DFT results

PET-OMAD-S (machine-learned potential) run on Al3InSb2As2 (space group P-4m2, tetragonal) (remark: without LO-TO splitting) finished: highest Γ-point phonon frequency = 341 cm⁻¹
PBEsol run on B2NAs (space group P-4m2, tetragonal), at 6 gigapascals (remark: without LO-TO splitting) finished: highest Γ-point phonon frequency = 856 cm⁻¹